Simulation summary

H_O (one H on an O site) in amorphous In-Ga-Zn oxide with In:Ga:Zn = 4:1:1, mean over 3 sites with 2 In + 1 Ga + 1 Zn around the site by HSE06 (remark: a learned potential made the glass; not checked against measurements; the RPA puts such levels lower in energy; leaves out sites that trap nothing; some of its traps are shallow in r2SCAN, and may ionise in a larger cell) → (1+/1−) thermodynamic transition level below the conduction band edge -0.80 eV, position of the +1/-1 charge-state transition below the conduction band bottom, once each charge state has taken any downhill hop -0.85 eV
H interstitial in amorphous In-Ga-Zn-O (In:Ga:Zn = 1:1:4), structure 1, 156 atoms per cell by HSE06 (relaxed in HSE06) (remark: a learned potential made the glass; not checked against measurements; the RPA puts such levels lower in energy) → level depth E_C − ε(+1/-1) with each charge at its own most stable site (charge -1 limited to the hydride form) -0.82 eV, thermodynamic (+1/-1) level measured downwards from the conduction band minimum, with the site optimized separately for each charge state -0.43 eV
peroxo species hosting self-trapped holes (charge state +2) in amorphous In-Ga-Zn-O (cation composition 2:1:3), on atoms within a few Å of an O site at the VBM, initially bonded to Zn (1.93 Å), In (2.04 Å) and In (2.07 Å) by DD-PBE0 (remark: a learned potential made the glass; not checked against measurements, and a related check on crystals missed; one site in one model) → (2+/0) thermodynamic transition level below the conduction band edge 1.82 eV, (2+/0) thermodynamic transition level above the valence band edge 1.22 eV
H interstitial in amorphous In-Zn-O (In:Zn = 1:3), structure 1, 153 atoms per cell by HSE06 (remark: a learned potential made the glass; not checked against measurements; the RPA puts such levels lower in energy; the trap may ionise in a larger cell) → thermodynamic (+1/-1) level measured downwards from the conduction band minimum, with the site optimized separately for each charge state -0.56 eV
F on O's site in amorphous In-Ga oxide (In:Ga = 1:1), at an O site originally bonded to Ga at 1.84 Å, Ga at 1.84 Å, In at 2.18 Å by HSE06 (relaxed in HSE06) (remark: a learned potential made the glass; not checked against measurements; one site in one model) → (1+/1−) thermodynamic transition level below the conduction band edge -0.61 eV
O_i in amorphous InGaZnO4, at a site where it rests at charge 0 as a peroxide ion, with O bonded to Ga at 1.85 Å, In at 2.28 Å, In at 2.29 Å, and O bonded to Zn at 1.96 Å, In at 2.22 Å by r2SCAN (remark: a learned potential made the glass; not checked against measurements, and a related check on crystals missed; a single hole may be bound too weakly; one site in one model) → (0/1−) thermodynamic transition level below the conduction band edge 0.73 eV, (1−/2−) thermodynamic transition level below the conduction band edge 0.96 eV, (0/1−) thermodynamic transition level above the valence band edge 0.66 eV, (1−/2−) thermodynamic transition level above the valence band edge 0.42 eV
N_O defect in a-In-Ga-Zn-O with a cation ratio of In:Ga:Zn = 2:1:2, O site originally coordinated by Zn (1.98 Å) and two In (2.08 and 2.09 Å) by DD-PBE0 (remark: a learned potential made the glass; not checked against measurements, and a related check on crystals missed; a single hole may be bound too weakly; one site in one model) → (1+/0) thermodynamic transition level below the conduction band edge 1.28 eV, (0/1−) thermodynamic transition level below the conduction band edge 0.87 eV, (1+/0) thermodynamic transition level above the valence band edge 1.79 eV, (0/1−) thermodynamic transition level above the valence band edge 2.20 eV
interstitial O2 in amorphous Ga-Zn-O (Ga:Zn = 1:5), at a site beside a void where it rests at charge 0 as a triplet O2 molecule, with O bonded to Zn at 2.44 Å, and O bonded to Zn at 2.40 Å by HSE06 (remark: a learned potential made the glass; not checked against measurements, and a related check on crystals missed; one site in one model) → (0/2−) thermodynamic transition level below the conduction band edge 1.00 eV, (0/1−) thermodynamic transition level below the conduction band edge 1.05 eV, (1−/2−) thermodynamic transition level below the conduction band edge 0.94 eV
F_O defect in a-In-Ga-Zn-O with a cation ratio of In:Ga:Zn = 3:1:1, O site originally coordinated by Zn (1.92 Å) and two In (2.06 and 2.08 Å) by HSE06 (relaxed in HSE06) (remark: a learned potential made the glass; not checked against measurements; one site in one model; the ion has left its site, so it's more like an interstitial near a neutral vacancy) → (1+/1−) thermodynamic transition level below the conduction band edge -0.48 eV
interstitial O2 in amorphous InGaZnO_x (In:Ga:Zn = 1:2:1), site bordering a void, geometry at charge 0: spin-triplet O2, both O atoms without metal bonds by HISS (remark: a learned potential made the glass; not checked against measurements, and a related check on crystals missed; one site in one model) → (0/2−) thermodynamic transition level below the conduction band edge 0.92 eV, (0/1−) thermodynamic transition level below the conduction band edge 1.15 eV, (1−/2−) thermodynamic transition level below the conduction band edge 0.69 eV
amorphous gallium zinc oxide (2:1 Ga:Zn) with one O replaced by F, at the oxygen site bound to gallium at 1.82 and 1.84 Å and to zinc at 1.95 Å before defect formation by DD-PBE0 (remark: a learned potential made the glass; not checked against measurements; one site in one model; includes a lasting rearrangement of the glass) → (1+/1−) thermodynamic transition level below the conduction band edge 0.13 eV
interstitial H in amorphous In-Ga oxide (In:Ga = 1:5), mean over samples by HSE06 (remark: a learned potential made the glass; not checked against measurements; the RPA puts such levels lower in energy) → level depth E_C − ε(+1/-1) with each charge at its own most stable site (charge -1 limited to the hydride form) -0.52 eV, thermodynamic (+1/-1) level measured downwards from the conduction band minimum, with the site optimized separately for each charge state -0.34 eV